Simulation summary

one-shot HSE06 on r²SCAN+rVV10 orbitals and geometries gives a freestanding HfO2 membrane with (010) faces and 6 cation layers, derived from the polar oIII polymorph (Pca2_1) (polar axis c, 2×1 cell, bare, doped with 1 La for Hf and 1 interstitial H per 53 Å² cell, dopants in the second cation layer at the face with the higher vacuum level before doping) (remark: the same calculation in r2SCAN+rVV10 missed its lab check) an energy of segregation from the slab's innermost layers (negative when energetically favourable) of -0.728 eV per La. one-shot HSE06 on r²SCAN+rVV10 orbitals and geometries predicts that a free-standing (001) film of 6 cation layers cut from monoclinic (P21/c) ZrO2 (2×1 cell, bare, doped with 1 La for Zr and 1 F for O per 54 Å² cell, dopants in the second cation layer) (remark: the same calculation in r2SCAN+rVV10 missed its lab check) has an energy of segregation from the slab's innermost layers (negative when energetically favourable) of -0.457 eV per La. r²SCAN on r²SCAN+rVV10 geometries gives a (10-10)-cut slab of B4 (wurtzite, P63mc) AlN with 6 cationic layers and vacuum on both sides (3×2 cell, bare, doped with 1 La for Al per 92 Å² cell, dopants in the second cation layer) (remark: the same calculation in r2SCAN+rVV10 missed its lab check) an energy of segregation from the slab's innermost layers (negative when energetically favourable) of -0.895 eV per La. PBEsol on r²SCAN+rVV10 geometries gives the 8-cation-layer α-Al2O3(01-12) slab (corundum, R-3c) in vacuum (indexed on a 4.8 × 4.8 × 13.0 Å cell, 2×2 cell, bare, doped with 1 La for Al per 97 Å² cell, dopants in the outermost cation layer) (remark: the same calculation in r2SCAN+rVV10 missed its lab check) an energy of segregation from the slab's innermost layers (negative when energetically favourable) of -4.346 eV per La. PBEsol on r²SCAN+rVV10 geometries gives a slab model of the monoclinic Hf0.5Zr0.5O2 (001) surface (P21/c, free-standing, 6 cation layers) (Hf and Zr in alternate planes, 2×1 cell, bare, doped with 2 La for Hf and 1 O vacancy per 53 Å² cell, dopants in the second cation layer at the face with the lower vacuum level before doping) (remark: the same calculation in r2SCAN+rVV10 missed its lab check; the doped film is only metastable) an energy of segregation from the slab's innermost layers (negative when energetically favourable) of 0.066 eV per La.